DFT results

Within LAK on r²SCAN geometries, a Ga atom (bonded to 4 O; 2.54 Å from the defect) at an O vacancy (charge 0; the missing O was bonded to 1 In and 2 Ga; nearest metals Ga at 1.5 Å, In at 1.5 Å, Ga at 2.5 Å, Ga at 3.3 Å and In at 3.4 Å) in amorphous In-Ga oxide (In:Ga = 1:2) (remark: such values missed their lab check; a learned potential made the glass) is found to have a NQCC C_Q for Ga-71 of 31.4 MHz.